According to r2SCAN+rVV10, Cs3Tl2Br9 (P-3m1) has a mean Bader charge (Cs) of 0.86 e, a mean Bader charge (Tl) of 1.12 e and a mean Bader charge (Br) of -0.54 e.

At the r2SCAN level, CaYCuTeS$_2$ (Cmcm) shows a band centre from the valence band top (filled shells, Te 5p) of -2.88 eV, an electrons per atom (filled shells, S 3p) of 5.0 and a band centre from the valence band top (filled shells, S 3p) of -3.59 eV.

According to r2SCAN, Hf$_2$CuGa$_3$ (R$\bar{3}$m) has a reflectance (450 nm) of 47 %, a reflectance (550 nm) of 49 %, a reflectance (633 nm) of 50 % and a reflectance (650 nm) of 51 %.

At the r2SCAN shifted to the HSE06 gap level, BiSc(BO$_3$)$_2$ (R$\bar{3}$) shows a refractive index at 589 nm (across c) of 2.05 and a refractive index at 589 nm (along c) of 1.98.